Formula & System & Method & Remark & Stable charge across the gap of monoclinic HfO2 [e] \\
\hline
an O vacancy with added 2 F near the interface of monoclinic HfO2(001) on amorphous SiO2 & 0.5 Å into the monoclinic HfO2 from interface 2 & r²SCAN & one site in one model; shallow levels aren't counted; includes a wider rearrangement of the stack & 0.00 \\